Calculated properties

Calculations on a Ca substitutional in cubic diamond (C) (1 × 10²⁰ neutral defects per cubic centimeter) with r2SCAN + T-matrix and Boltzmann transport (remark: this method missed its lab check; rough, as its electronic state depends on the k-points; sensitive to a small gap between the defect's levels) yield an average defect scattering rate of 4 THz phonons from mass contrast alone of 0.27 ns⁻¹, an average defect scattering rate of 6 THz phonons from mass contrast alone of 1.7 ns⁻¹, an average defect scattering rate of 8 THz phonons from mass contrast alone of 8.1 ns⁻¹, an average defect scattering rate of 12 THz phonons from mass contrast alone of 160 ns⁻¹, an average defect scattering rate of 16 THz phonons from mass contrast alone of 130 ns⁻¹ and an average defect scattering rate of 24 THz phonons from mass contrast alone of 70 ns⁻¹.

Calculations on O incorporated on the Ge sublattice in zinc blende GeSi (ordered supercell, q = -1, 1 unpaired electron, off-site O (interstitial–vacancy-like), no phonon–carrier scattering, 1×10²⁰ cm⁻³) with PBEsol (partly with r2SCAN force constants) + T-matrix and Boltzmann transport (remark: the same calculation in r2SCAN missed its lab check on dopants that give free carriers; leaves out scattering by the defect's spin or reorientation; from a small supercell, whose images affect the defect strongly; the real, disordered material conducts heat much less well; rough, as an atom is too loosely held to be harmonic; the force constants are rough) yield an average defect scattering rate of 0.5 THz phonons from mass contrast alone of 0.0071 ns⁻¹, an average defect scattering rate of 1 THz phonons from mass contrast alone of 0.11 ns⁻¹, an average defect scattering rate of 1.5 THz phonons from mass contrast alone of 0.60 ns⁻¹, an average defect scattering rate of 2 THz phonons from mass contrast alone of 2.3 ns⁻¹, an average defect scattering rate of 3 THz phonons from mass contrast alone of 24 ns⁻¹ and an average defect scattering rate of 4 THz phonons from mass contrast alone of 58 ns⁻¹.

Calculations on Nb incorporated on the Si sublattice in 4H-SiC in P6<sub>3</sub>mc (quasicubic silicon position in the 4H lattice, uncharged, 1 unpaired e⁻, defect conc. 1 x 10^20 cm^-3) with r2SCAN + T-matrix and Boltzmann transport (remark: this method missed its lab check; leaves out scattering by the defect's spin or reorientation; rough, as its electronic state depends on the k-points; the force constants are rough) yield an average defect scattering rate of 2 THz phonons from mass contrast alone of 0.46 ns⁻¹, an average defect scattering rate of 3 THz phonons from mass contrast alone of 3.1 ns⁻¹, an average defect scattering rate of 4 THz phonons from mass contrast alone of 16 ns⁻¹, an average defect scattering rate of 6 THz phonons from mass contrast alone of 300 ns⁻¹, an average defect scattering rate of 8 THz phonons from mass contrast alone of 95 ns⁻¹ and an average defect scattering rate of 12 THz phonons from mass contrast alone of 59 ns⁻¹.

With HSE06 (partly with r2SCAN force constants) + T-matrix and Boltzmann transport, we obtain for Al incorporated on the Zn sublattice in zinc blende ZnTe ([defect] = 1×10²⁰ cm⁻³, q = +1, ignoring scattering from mobile carriers) (remark: the same calculation in r2SCAN missed its lab check on dopants that give free carriers) an average defect scattering rate of 0.5 THz phonons from mass contrast alone of 0.0084 ns⁻¹, an average defect scattering rate of 1 THz phonons from mass contrast alone of 0.20 ns⁻¹, an average defect scattering rate of 1.5 THz phonons from mass contrast alone of 2.5 ns⁻¹ and an average defect scattering rate of 2 THz phonons from mass contrast alone of 11 ns⁻¹.

With HSE06 (partly with r2SCAN force constants) + T-matrix and Boltzmann transport, we obtain for Fe incorporated on the In sublattice in c-In<sub>2</sub>O<sub>3</sub> (S<sub>6</sub>-symmetric In site, charge +1, 4 unpaired electrons, free-carrier scattering excluded, 1×10²⁰ defects cm⁻³) (remark: the same calculation in r2SCAN missed its lab check on dopants that give free carriers; leaves out scattering by the defect's spin or reorientation; the change in the bonds probably reaches beyond the atoms calculated) an average defect scattering rate of 0.5 THz phonons from mass contrast alone of 0.0038 ns⁻¹, an average defect scattering rate of 1 THz phonons from mass contrast alone of 0.059 ns⁻¹, an average defect scattering rate of 1.5 THz phonons from mass contrast alone of 0.29 ns⁻¹, an average defect scattering rate of 2 THz phonons from mass contrast alone of 0.98 ns⁻¹, an average defect scattering rate of 3 THz phonons from mass contrast alone of 9.6 ns⁻¹ and an average defect scattering rate of 4 THz phonons from mass contrast alone of 22 ns⁻¹.

With HSE06 (partly with r2SCAN force constants) + T-matrix and Boltzmann transport, we obtain for Fe incorporated on the Ga sublattice in beta-Ga<sub>2</sub>O<sub>3</sub> in C2/m (octahedrally coordinated Ga site, +1 charge state, spin with 2 unpaired electrons, without carrier scattering, 1e20 cm⁻³ defects) (remark: the same calculation in r2SCAN missed its lab check on dopants that give free carriers; leaves out scattering by the defect's spin or reorientation; the change in the bonds probably reaches beyond the atoms calculated; the longest shear waves are probably too slow) an average defect scattering rate of 1 THz phonons from mass contrast alone of 0.0031 ns⁻¹.

Calculations on Ge on Zn's site in ZnInGaO4 in R3m (ordered model, charge +2, no free-carrier scattering, 1e20 defects/cm³) with r2SCAN + T-matrix and Boltzmann transport (remark: this method missed its lab check on dopants that give free carriers; the real, disordered material conducts heat much less well) yield an average defect scattering rate of 1.5 THz phonons from mass contrast alone of 0.0076 ns⁻¹.

Calculations on W incorporated on the In sublattice in zinc blende InAs (1 × 10^20 defects per cm^3, each with charge +1 and 2 unpaired electrons, no phonon scattering by free carriers) with r2SCAN + T-matrix and Boltzmann transport (remark: this method missed its lab check on dopants that give free carriers; leaves out scattering by the defect's spin or reorientation; the host's gap nearly or wholly closes in this functional) yield an average defect scattering rate of 0.5 THz phonons from mass contrast alone of 0.026 ns⁻¹, an average defect scattering rate of 1 THz phonons from mass contrast alone of 1.1 ns⁻¹, an average defect scattering rate of 1.5 THz phonons from mass contrast alone of 18 ns⁻¹ and an average defect scattering rate of 2 THz phonons from mass contrast alone of 7.8 ns⁻¹.

Calculations on Cu incorporated on the Mg sublattice in MgO in Fm-3m (neutral charge state, 1 unpaired electron, defect concentration 1 × 10²⁰ cm⁻³) with HSE06 (partly with r2SCAN force constants) + T-matrix and Boltzmann transport (remark: the same calculation in r2SCAN missed its lab check; leaves out scattering by the defect's spin or reorientation; from a small supercell, whose images affect the defect strongly) yield an average defect scattering rate of 2 THz phonons from mass contrast alone of 0.29 ns⁻¹, an average defect scattering rate of 3 THz phonons from mass contrast alone of 2.1 ns⁻¹, an average defect scattering rate of 4 THz phonons from mass contrast alone of 12 ns⁻¹, an average defect scattering rate of 6 THz phonons from mass contrast alone of 170 ns⁻¹, an average defect scattering rate of 8 THz phonons from mass contrast alone of 37 ns⁻¹ and an average defect scattering rate of 12 THz phonons from mass contrast alone of 18 ns⁻¹.

Calculations on K incorporated on the In sublattice in ZB InP (1×10²⁰ cm⁻³ defects in the -2 charge state, K displaced from the lattice site on relaxation, without phonon–carrier scattering) with r2SCAN + T-matrix and Boltzmann transport (remark: this method missed its lab check on dopants that give free carriers) yield an average defect scattering rate of 0.5 THz phonons from mass contrast alone of 0.022 ns⁻¹, an average defect scattering rate of 1 THz phonons from mass contrast alone of 0.40 ns⁻¹, an average defect scattering rate of 1.5 THz phonons from mass contrast alone of 2.8 ns⁻¹, an average defect scattering rate of 2 THz phonons from mass contrast alone of 15 ns⁻¹ and an average defect scattering rate of 3 THz phonons from mass contrast alone of 76 ns⁻¹.

With HSE06 (partly with r2SCAN force constants) + T-matrix and Boltzmann transport, we obtain for As incorporated on the N sublattice in beta-Si<sub>3</sub>N<sub>4</sub> (As at the 6h N site, relaxed off-centre, charge -2, free-carrier scattering excluded, defect density 1×10²⁰ cm⁻³) (remark: the same calculation in r2SCAN missed its lab check on dopants that give free carriers; this method makes the pure crystal's conductivity far too high) an average defect scattering rate of 2 THz phonons from mass contrast alone of 0.80 ns⁻¹, an average defect scattering rate of 3 THz phonons from mass contrast alone of 11 ns⁻¹, an average defect scattering rate of 4 THz phonons from mass contrast alone of 77 ns⁻¹, an average defect scattering rate of 6 THz phonons from mass contrast alone of 110 ns⁻¹, an average defect scattering rate of 8 THz phonons from mass contrast alone of 73 ns⁻¹ and an average defect scattering rate of 12 THz phonons from mass contrast alone of 58 ns⁻¹.

With r2SCAN + T-matrix and Boltzmann transport, we obtain for Ni incorporated on the Al sublattice in cubic AlAs (defect conc. 1E20/cm³, zero charge, 3 unpaired e⁻) (remark: this method missed its lab check; leaves out scattering by the defect's spin or reorientation) an average defect scattering rate of 0.5 THz phonons from mass contrast alone of 0.0029 ns⁻¹, an average defect scattering rate of 1 THz phonons from mass contrast alone of 0.054 ns⁻¹, an average defect scattering rate of 1.5 THz phonons from mass contrast alone of 0.38 ns⁻¹, an average defect scattering rate of 2 THz phonons from mass contrast alone of 2.2 ns⁻¹, an average defect scattering rate of 3 THz phonons from mass contrast alone of 15 ns⁻¹ and an average defect scattering rate of 4 THz phonons from mass contrast alone of 8.8 ns⁻¹.

With r2SCAN + T-matrix and Boltzmann transport, we obtain for C incorporated on the O sublattice in monoclinic ZrO<sub>2</sub> in P2<sub>1</sub>/c (threefold-coordinated O site, -2 charge state, free-carrier scattering neglected, defect concentration 1×10²⁰ cm⁻³) (remark: this method missed its lab check on dopants that give free carriers; the host's anharmonic force constants fit less well than usual) an average defect scattering rate of 1.5 THz phonons from mass contrast alone of 0.0012 ns⁻¹, an average defect scattering rate of 2 THz phonons from mass contrast alone of 0.0039 ns⁻¹, an average defect scattering rate of 3 THz phonons from mass contrast alone of 0.032 ns⁻¹, an average defect scattering rate of 4 THz phonons from mass contrast alone of 0.42 ns⁻¹, an average defect scattering rate of 6 THz phonons from mass contrast alone of 1.9 ns⁻¹ and an average defect scattering rate of 8 THz phonons from mass contrast alone of 11 ns⁻¹.